Simulation summary

amorphous oxide with a metal composition of In:Ga:Zn = 2:3:1, O atom (bonded to 1 In, 2 Ga and 1 Zn; 2.48 Å from the defect) at an O vacancy holding two H (charge 0; as two H on metals; the missing O was bonded to 2 In and 1 Ga; nearest metals Ga at 1.8 Å, In at 2.1 Å, In at 2.5 Å, Ga at 3.0 Å and Zn at 3.0 Å); HSE06 on r2SCAN geometries (remark: such values missed their lab check; a learned potential made the glass); C_Q(¹⁷O): 2.00 MHz
amorphous oxide of Ga and Zn in the atomic ratio 2:1, O atom (bonded to 1 Ga and 2 Zn; 2.41 Å from the defect) at interstitial H (charge -1; as H on metal; nearest metals Zn at 1.6 Å, Zn at 1.7 Å, Zn at 2.8 Å, Ga at 3.0 Å and Zn at 3.1 Å); LAK on r2SCAN geometries (remark: such values missed their lab check; a learned potential made the glass; usually not the lowest form at this charge); C_Q(¹⁷O): 5.64 MHz
amorphous oxide with a metal composition of In:Ga:Zn = 1:3:2, O atom (bonded to 1 In, 1 Ga and 1 Zn; 2.55 Å from the defect) at interstitial H (charge -1; as a hydroxyl; nearest metals Zn at 2.4 Å, Zn at 2.4 Å, Zn at 2.4 Å, Ga at 2.6 Å and In at 2.7 Å); r2SCAN meta-GGA (remark: such values missed their lab check; a learned potential made the glass; metals trap two of the electrons, and in HSE06 such forms are almost never as stable as charge +1; includes a lasting rearrangement of the glass); C_Q(¹⁷O): 5.33 MHz; EFG asymmetry parameter η: 0.25
amorphous oxide with a metal composition of In:Ga:Zn = 1:4:1, O atom (bonded to 4 Ga at 1.97 to 2.11 Å), melt-quench model no. 7, without defects; r2SCAN meta-GGA (remark: such values missed their lab check; a learned potential made the glass); C_Q(¹⁷O): 1.54 MHz; EFG asymmetry parameter η: 0.76
amorphous oxide with a metal composition of In:Ga:Zn = 1:2:1, O atom (bonded to 2 Ga and 1 Zn at 1.84 to 2.02 Å), melt-quench model no. 6, without defects; HSE06 on r2SCAN geometries (remark: such values missed their lab check; a learned potential made the glass); C_Q(¹⁷O): 4.30 MHz
amorphous oxide of In and Ga in the atomic ratio 1:1, O atom (bonded to 3 In and 1 Ga at 1.92 to 2.49 Å), melt-quench model no. 6, without defects; r2SCAN meta-GGA (remark: such values missed their lab check; a learned potential made the glass; the sign means little, as η is near 1); C_Q(¹⁷O): 2.58 MHz; EFG asymmetry parameter η: 0.94
amorphous In-Zn oxide (In:Zn = 2:1), O atom (bonded to 2 In and 2 Zn; 3.35 Å from the defect) at interstitial H (charge +1; as a hydroxyl; nearest metals In at 2.6 Å, In at 2.7 Å, In at 2.7 Å, Zn at 2.8 Å and In at 2.9 Å); r2SCAN meta-GGA (remark: such values missed their lab check; a learned potential made the glass; includes a lasting rearrangement of the glass); C_Q(¹⁷O): 3.31 MHz; EFG asymmetry parameter η: 0.37
amorphous oxide of Ga and Zn in the atomic ratio 5:1, O atom (bonded to 3 Ga at 1.85 to 1.95 Å), melt-quench model no. 5, without defects; HSE06 on r2SCAN geometries (remark: such values missed their lab check; a learned potential made the glass); C_Q(¹⁷O): 6.73 MHz
amorphous oxide of Ga and Zn in the atomic ratio 1:1, O atom (bonded to 1 Ga and 2 Zn; 2.97 Å from the defect) at interstitial H (charge +1; as a hydroxyl; nearest metals Ga at 2.4 Å, Ga at 2.4 Å, Zn at 2.5 Å, Zn at 2.6 Å and Zn at 2.9 Å); LAK on r2SCAN geometries (remark: such values missed their lab check; a learned potential made the glass); C_Q(¹⁷O): 3.08 MHz
amorphous oxide with a metal composition of In:Ga:Zn = 3:1:1, O atom (bonded to 2 In and 1 Ga; to 2 In, 1 Ga and 1 Zn without the defect; 1.80 Å from the defect) at an O vacancy (charge +2; the missing O was bonded to 2 In and 1 Ga; nearest metals Ga at 1.8 Å, In at 2.0 Å, In at 2.5 Å, In at 3.4 Å and Zn at 3.5 Å); LAK on r2SCAN geometries (remark: such values missed their lab check; a learned potential made the glass; includes a lasting rearrangement of the glass); C_Q(¹⁷O): 5.35 MHz
amorphous oxide with a metal composition of In:Ga:Zn = 2:1:3, O atom (bonded to 3 In and 1 Zn; 3.86 Å from the defect) at interstitial H (charge -1; as H on metal; nearest metals Zn at 1.9 Å, In at 1.9 Å, Zn at 2.1 Å, Zn at 2.2 Å and In at 3.4 Å); HSE06 on r2SCAN geometries (remark: such values missed their lab check; a learned potential made the glass; usually not the lowest form at this charge; includes a lasting rearrangement of the glass); C_Q(¹⁷O): 2.85 MHz
amorphous oxide of Ga and Zn in the atomic ratio 1:5, O atom (bonded to 2 Ga and 1 Zn; 3.49 Å from the defect) at an O vacancy (charge +2; the missing O was bonded to 2 Ga and 1 Zn; nearest metals Ga at 2.1 Å, Zn at 2.6 Å, Zn at 3.0 Å, Ga at 3.3 Å and Zn at 3.4 Å); LAK on r2SCAN geometries (remark: such values missed their lab check; a learned potential made the glass); C_Q(¹⁷O): 4.97 MHz
Ga₂O₃ in the amorphous state, O atom (bonded to 3 Ga; 3.18 Å from the defect) at an O vacancy (charge +2; the missing O was bonded to 3 Ga; nearest metals Ga at 1.6 Å, Ga at 2.1 Å, Ga at 2.2 Å, Ga at 3.1 Å and Ga at 3.3 Å); HSE06 on r2SCAN geometries (remark: such values missed their lab check; a learned potential made the glass; includes a lasting rearrangement of the glass); C_Q(¹⁷O): 3.90 MHz
amorphous oxide with a metal composition of In:Ga:Zn = 2:1:1, O atom (bonded to 2 Ga and 1 Zn; 3.07 Å from the defect) at an O vacancy with one H 2.1 Å away (charge -1; as H on metal; the missing O was bonded to 2 In and 1 Ga; the metals nearest to the vacant site are Ga at 1.5 Å, In at 1.7 Å, In at 2.3 Å, Ga at 3.8 Å and In at 3.9 Å); LAK on r2SCAN geometries (remark: such values missed their lab check; a learned potential made the glass; metals trap two of the electrons, and in HSE06 such forms are almost never as stable as charge +1; the sign means little, as η is near 1); C_Q(¹⁷O): 4.48 MHz
amorphous In-Ga-Zn oxide (In:Ga:Zn = 3:2:1), O atom (bonded to 2 In and 2 Ga at 1.92 to 2.30 Å), defect-free, quenched sample 8; HSE06 on r2SCAN geometries (remark: such values missed their lab check; a learned potential made the glass); C_Q(¹⁷O): 3.33 MHz
amorphous In-Ga oxide (In:Ga = 1:2), O atom (bonded to 3 In and 1 Ga at 1.98 to 2.25 Å), defect-free, quenched sample 3; r2SCAN meta-GGA (remark: such values missed their lab check; a learned potential made the glass); C_Q(¹⁷O): -2.29 MHz; EFG asymmetry parameter η: 0.80